DFT results

Within r2SCAN+U, Rb2Co2PaO6 [Cm] is found to have an electron mass (along a) of 11 m_e and an electron mass (along b) of 12 m_e.
Within DFT (r2SCAN), AgPdInO4 [Imma] is found to have an electron mass (along b) of 0.36 m_e, an electron mass (along c) of 0.49 m_e and an electron mass (along a) of 0.74 m_e.
barium aluminosilicate [P-3m1] was studied in DFT (r2SCAN), where its electron mass (in the ab plane) equals 0.59 m_e and its electron mass (along c) equals 0.57 m_e.
KAgCrCl6 [C2] was studied in r2SCAN+U+rVV10, where its electron mass (along b) equals 6.1 m_e.
NiSiSe [Pca21] was studied in DFT (r2SCAN), where its electron mass (along c) equals 0.65 m_e, its electron mass (along a) equals 0.73 m_e and its electron mass (along b) equals 1.3 m_e.
Mg3Si9B36C [R3m] was studied in DFT (r2SCAN), where its electron mass (in the ab plane) equals 0.47 m_e and its electron mass (along c) equals 0.36 m_e.
C13H14ClN [P21] was studied in r2SCAN+rVV10, where its electron mass (along b) equals 3.3 m_e, its electron mass (along a) equals 3.5 m_e and its electron mass (normal to the ab plane) equals 17 m_e.
Within r2SCAN+rVV10, C16H15N3OS [P-1] is found to have an electron mass (at 3° from [10−1]) of 1.6 m_e, an electron mass (at 24° from a) of 3.3 m_e and an electron mass (at 7° from the normal to the ac plane) of 17 m_e.
Within DFT (r2SCAN), TlReF6 [R-3m] is found to have an electron mass (in the ab plane) of 9.8 m_e and an electron mass (along c) of 11 m_e.
Within r2SCAN+rVV10, InAsSe [Pnma] is found to have an electron mass (along b) of 0.12 m_e, an electron mass (along c) of 0.20 m_e and an electron mass (along a) of 0.78 m_e.
KLiCeSe3 [P21/m] was studied in r2SCAN+rVV10, where its electron mass (along b) equals 30 m_e.
Within r2SCAN+U, CoPuO4(OH)2 [P-1] is found to have an electron mass (at 17° from b) of 1.9 m_e, an electron mass (at 11° from c) of 4.0 m_e and an electron mass (at 4° from the normal to the bc plane) of 47 m_e.
Within DFT (r2SCAN), LaCrOS2 [Pnma] is found to have an electron mass (along b) of 0.59 m_e, an electron mass (along c) of 1.3 m_e and an electron mass (along a) of 6.8 m_e.
sodium tetratellurite [P-1] was studied in DFT (r2SCAN), where its electron mass (at 25° from the normal to the bc plane) equals 1.0 m_e, its electron mass (at 22° from b) equals 1.2 m_e and its electron mass (at 14° from [1−1−1]) equals 2.3 m_e.
Within r2SCAN+rVV10, RaHoAgS3 [C2/m] is found to have an electron mass (along b) of 0.33 m_e, an electron mass (at 2° from c) of 0.40 m_e and an electron mass (at 2° from the normal to the bc plane) of 1.1 m_e.
Within r2SCAN+rVV10, AgBiPdSe3 [P212121] is found to have an electron mass (along c) of 0.44 m_e, an electron mass (along b) of 0.45 m_e and an electron mass (along a) of 0.72 m_e.
CsRbSnI4 [I4mm] was studied in r2SCAN+rVV10, where its electron mass (in the ab plane) equals 0.14 m_e and its electron mass (along c) equals 10 m_e.
Within r2SCAN+U+rVV10, NaMnIn2Cl5 [Cmc21] is found to have an electron mass (along a) of 0.37 m_e and an electron mass (along c) of 0.61 m_e.
BiGaO3 [P4mm] was studied in DFT (r2SCAN), where its electron mass (in the ab plane) equals 0.36 m_e and its electron mass (along c) equals 0.42 m_e.
Rb3SmY2S6 [C2/m] was studied in r2SCAN+rVV10, where its electron mass (along a) equals 0.51 m_e, its electron mass (along b) equals 0.51 m_e and its electron mass (normal to the ab plane) equals 0.69 m_e.
TlGeIrO6 [P-31c] was studied in DFT (r2SCAN), where its electron mass (in the ab plane) equals 0.75 m_e and its electron mass (along c) equals 12 m_e.
Within DFT (r2SCAN), AgCuF3 [P-1] is found to have an electron mass (at 42° from the normal to the bc plane) of 3.5 m_e, an electron mass (at 42° from b) of 13 m_e and an electron mass (along c) of 16 m_e.
CaMg14ZnO16 [Pmmm] was studied in DFT (r2SCAN), where its electron mass (along b) equals 0.36 m_e, its electron mass (along a) equals 0.38 m_e and its electron mass (along c) equals 0.38 m_e.
Within r2SCAN+rVV10, Rb2BaCdAs2 [Pmc21] is found to have an electron mass (along a) of 0.11 m_e, an electron mass (along c) of 0.18 m_e and an electron mass (along b) of 0.21 m_e.
Within r2SCAN+rVV10, Na2PbUSe4 [P2/m] is found to have an electron mass (along b) of 3.5 m_e.
Within DFT (r2SCAN), Sr2BiCmO6 [P21/c] is found to have an electron mass (at 6° from the normal to the ab plane) of 0.45 m_e, an electron mass (along b) of 0.52 m_e and an electron mass (at 6° from a) of 0.60 m_e.
K4TlLa3S8 [R-3m] was studied in r2SCAN+rVV10, where its electron mass (in the ab plane) equals 0.23 m_e and its electron mass (along c) equals 0.67 m_e.
BaSr2GaO4F [I4/mcm] was studied in DFT (r2SCAN), where its electron mass (in the ab plane) equals 0.43 m_e and its electron mass (along c) equals 0.40 m_e.
Within r2SCAN+rVV10, rubidium guanidinate [Pnma] is found to have an electron mass (along b) of 0.56 m_e, an electron mass (along c) of 4.3 m_e and an electron mass (along a) of 5.2 m_e.
Cs2CuI2Br4 [I4/mmm] was studied in r2SCAN+rVV10, where its electron mass (in the ab plane) equals 1.1 m_e and its electron mass (along c) equals 0.80 m_e.
Within r2SCAN+U, CaMoF6 [C2/m] is found to have an electron mass (along b) of 3.5 m_e and an electron mass (along c) of 4.8 m_e.
C14H22N2Sn [Cmcm] was studied in r2SCAN+rVV10, where its electron mass (along a) equals 0.46 m_e and its electron mass (along b) equals 3.6 m_e.